Computed values

rev-vdW-DF2 predicts that the fragmentation of surface-bound Mo(HBr)N into surface-bound MoN and HBr on the (001) face of beta-Mo₂N terminated by molybdenum and nitrogen has a d_TS(Mo-Br), breaking bond of 3.22 Å, a magnitude of the imaginary vibrational wavenumber at the saddle point, slab kept rigid of 29 cm^-1, a net atomic Bader charges summed over the adsorbate in the transition state of -0.66 e and a ΔZPE‡ (forward) of -0.02 eV.